{"compound": "SiO2", "space_group": "Ibam", "system": "neutral O vacancy, O-rich", "method": "DFT-r2SCAN", "defect formation energy [eV]": 5.61}
{"compound": "KNa2CuAgAuAs2", "space_group": "P-1", "system": "neutral silver-site vacancy, Ag-rich", "method": "DFT-r2SCAN", "defect formation energy [eV]": 0.77}
{"compound": "RbTh2(AsO4)3", "space_group": "C2/c", "system": "neutral oxygen-site vacancy, O-rich", "method": "DFT-r2SCAN", "defect formation energy [eV]": 2.36}
{"compound": "RbAgHfTe3", "space_group": "Cmcm", "system": "neutral silver-site vacancy, Ag-rich", "method": "r²SCAN+rVV10", "defect formation energy [eV]": -0.05}
{"compound": "NaCa3AlAs2Se2", "space_group": "P21/c", "system": "neutral selenium-site vacancy, Se-rich", "method": "r²SCAN+rVV10", "defect formation energy [eV]": 5.21}
{"compound": "Ti12O23(O2)", "space_group": "Cm", "system": "neutral titanium-site vacancy, Ti-rich", "method": "DFT-r2SCAN", "defect formation energy [eV]": 10.88}
{"compound": "In4Sb3Se", "space_group": "I-42m", "system": "neutral indium-site vacancy, In-rich", "method": "r²SCAN+rVV10", "defect formation energy [eV]": -0.78}
{"compound": "Ca7Bi2S10", "space_group": "P1", "system": "neutral sulfur-site vacancy, S-rich", "method": "DFT-r2SCAN", "defect formation energy [eV]": 2.74}